Simulation summary

We ran PBE+D3(BJ) on the (112̄0) face of ordered MgS₀.₆Se₀.₄ [R3m] (film 6.2 angstroms in thickness) and found that its electron affinity is 2.93 eV.
When the (010) face of Ba1 S2 [C2/c] (film 7.2 angstroms in thickness) is calculated with HSE06@PBE, the electron affinity is 2.05 eV.
When a sheet of alpha-MgCl2 [R-3m] (2 layers) is calculated with HSE06@PBE, the electron affinity is 1.90 eV.
When the (010) surface of Ge2STe [Cm] (8.1 Å film) is calculated with DFT-PBE, the electron affinity is 4.00 eV.
When a 2D form of Al2 Ga4 S1 Se5 is calculated with PBE0@PBE (remark: doubtful), the electron affinity is 3.14 eV.
As measured, ZnTe (cubic, F-43m) has an electron affinity of 3.5 eV. We ran DFT-PBE on the (110) surface of ZnTe [F-43m] (8.7 Å film) and found that its electron affinity is 3.49 eV.
We ran DFT-r2SCAN on the (110) face of thortveitite-type Mg₂As₂O₇ [C2/m] (film 5.1 angstroms in thickness) and found that its electron affinity is 3.93 eV.
We ran DFT-PBE on the (112̄0) face of Pb3 S2 Se1 [P3̄m1] (film 4.3 angstroms in thickness) and found that its electron affinity is 3.13 eV.
When the (110) face of Mg2 O4 Sn1 Zn1 [I4mm] (film 4.3 angstroms in thickness) is calculated with DFT-PBE, the electron affinity is 2.43 eV.
Measurements on HfO2 (phase not stated) find an electron affinity of 2.7 eV. When the (100) face of polar orthorhombic HfO₂ [Pca2₁] (film 7.8 angstroms in thickness) is calculated with DFT-r2SCAN, the electron affinity is 2.84 eV.
Experimentally, ZrO2 (phase not stated) has an electron affinity of 2.5 eV. We ran HSE06@PBE on the (100) face of t-ZrO₂ (film 7.2 angstroms in thickness) and found that its electron affinity is 1.71 eV.
We ran r²SCAN+rVV10 on a 2D form of Ni1 O4 Pt1 [P2/m] (2-layer-thick film) and found that its electron affinity is 7.06 eV.
When a 2D form of Al2 Ga1 In1 Se3 Te1 [Cm] (4-layer-thick film) is calculated with r²SCAN+D3(BJ)-ATM (remark: doubtful), the electron affinity is 4.65 eV.
When the (001) face of Hf1 Nb2 O6 [P4₂/mnm] (film 17.9 angstroms in thickness) is calculated with DFT-PBEsol (remark: doubtful: the cells may differ in a second way, such as a distortion that only some of them made, so their differences needn't come from the stated change), the electron affinity is 3.70 eV.
When the (100) surface of InGaPAs [Pmn21] (8.3 Å film) is calculated with DFT-PBE, the electron affinity is 3.91 eV.
When the (010) face of ordered Sb₂Se₀.₅Te₂.₅ [Cm] (film 4.2 angstroms in thickness) is calculated with DFT-PBE, the electron affinity is 3.51 eV.